First-principles data

Compound  Case  Theory  Remark  Reaction energy for chemisorption from the gas, with reaction at the surface (negative = exothermic) [eV]
OH adsorbed on α-cristobalite SiO2(101) with 4.9 Cl per nm²  coverage 0.61 per nm², reacted: its O on 1 Si, Cl came loose from the slab, and in the surface 1 Si-Cl bond opened  RPBE-D3//r²SCAN+rVV10  not checked against measurements; other products may be lower  -1.22